- first transition state in the aqueous cleavage of the Sn-O bond of Sn(OH)3-OGa(OH)2(H2O) (a cluster model of an oxide of In, Ga, Zn or Sn, such as IGZO or ITO) by H2O2 (keeping its O-O bond), 3 further explicit waters, etchant at 1 mol/L, a path on which the metal first binds the new group; at this point: Sn-O forms: B3LYP-D4/C-PCM angle between the forming bond and the leaving-group bond 74 °